Simulation summary

At the ωB97X-D3(BJ) level, the gas-phase reaction Al(CH3CH(CH3)O)(CH3)2 + SiF(OSiH3)3 → Al(CH3CH(CH3)O)(CH3)F + Si(CH3)(OSiH3)3 (second reactant: a molecular model of a fluoride; surface modeled: silica) shows a r(Al–C) of the reacting bond in the first reactant of 1.95 angstrom, a MBO(Al–C) for the reacting bond in the first reactant of 1.08, an atomic charge of Al in the first reactant from Hirshfeld population analysis of 0.61 e, a reacting Si-F bond distance in reactant 2 of 1.58 angstrom, a Mayer bond index for the Si-F bond that reacts in the second reactant of 1.22 and a q_Hirshfeld(Si) at the reaction site in reactant 2 of 0.63 e. At the ωB97X-D3(BJ) level, the gas-phase reaction of Al(CH₃CH(CH₃)O)(CH₃)(NH₂) with NH₃ to form Al(CH₃CH(CH₃)O)(NH₂)₂ and CH₄ shows a r(Al–C) of the reacting bond in the first reactant of 1.94 angstrom, a MBO(Al–C) for the reacting bond in the first reactant of 1.11, an atomic charge of Al in the first reactant from Hirshfeld population analysis of 0.60 e, a reacting H-N bond distance in reactant 2 of 1.01 angstrom and a Mayer bond index for the H-N bond that reacts in the second reactant of 1.00. According to ωB97X-D3(BJ), the product complex of the gas-phase ligand exchange Ti(CH3)2Cp2 + AlCl3 → Ti(CH3)Cp2Cl + Al(CH3)Cl2 (spin multiplicity 1) has an aluminum–carbon distance for the bond that the reaction forms of 1.94 angstrom and a MBO(Al–C) for the bond formed during the reaction of 1.10. At the ωB97X-D3(BJ) level, the gas-phase ligand exchange NiCp(NO) + Al(CH3)3 → Ni(CH3)(NO) + Al(CH3)2Cp shows a reacting Al-C bond distance in reactant 2 of 1.96 angstrom, a Mayer bond index for the Al-C bond that reacts in the second reactant of 1.05 and a Hirshfeld partial charge on the Al atom of the second reactant of 0.59 e.